Simulation summary

| Compound | Symmetry | Case | Functional | Calculated electronic band gap [eV] |
|---|---|---|---|---|
| Ag5CdSn2 | Pmm2 | - | DFT (PBEsol) | 0.00 |
| MoZrTaS6 | - | 2D form, using the MoZrTaSe6 cell parameters | LDA (VWN) | 0.00 |
| Pb2ZrTiO6 | P4/mmm | - | LDA+U | 2.01 |
| orthorhombic HfZrTi2O8 | Imm2 | ε_biax = +1.6% in the (001) plane, all other strains zero | DFT (PBE) | 2.34 |
| rhombohedral Pb2ZrHfO6 | R3m | - | GW (G₀W₀@PBE) | 3.44 |
| MoSeTe | - | sheet, +2% biaxial strain in its plane | HSE06@PBE | 1.65 |
| tetragonal SrCaSn2O6 | I-42m | - | HSE06 hybrid DFT | 3.32 |
| Bi2Ru2O7 | Fd-3m | - | DFT (PBEsol) | 0.00 |